Computed values

AuGeP in R3m; GGA-PBEsol (remark: doubtful); low-frequency dielectric constant: 15
Be2Cd2ZnHgS6 in Cm, +2.25% shear strain between [100] and [010]; GGA-PBEsol (remark: doubtful); low-frequency dielectric constant: 11
CdGe2ZnO4 in Pm; GGA-PBEsol; low-frequency dielectric constant: 15
chalcopyrite CuBSe2; SOGGA11 (remark: doubtful); low-frequency dielectric constant: 11
As2ZrO5 in Cmc21; GGA-PBEsol; low-frequency dielectric constant: 11
K2NiF4-type Rb2MgF4; r²SCAN; low-frequency dielectric constant: 6
YGaAl2N4 in Pmm2; GGA-PBEsol; low-frequency dielectric constant: 11
BaGeO3 in P212121; r²SCAN; low-frequency dielectric constant: 11
CaHOI in P63mc, at 1.5 GPa; GGA-PBEsol; low-frequency dielectric constant: 8
Cs2CdCl2Br2 in I4/mmm; r2SCAN+D3(BJ); low-frequency dielectric constant: 7
Al4CO4 in Cmc21, +2% uniaxial strain along [010], other dimensions held; GGA-PBEsol; low-frequency dielectric constant: 6
BaSr2H3O3Br3 in R3; r²SCAN; low-frequency dielectric constant: 8
RbMgCl3 in Pm-3m, +1% biaxial strain in the (110) plane; r²SCAN; low-frequency dielectric constant: 9
RbAsS2 in Cc; GGA-PBEsol; low-frequency dielectric constant: 8
FrAlS2 in C2/c, on the lattice of FrGaS2; r²SCAN; low-frequency dielectric constant: 7
Sr2SeH2 in I4/mmm, +4.5% shear strain between [110] and [001]; r²SCAN; low-frequency dielectric constant: 12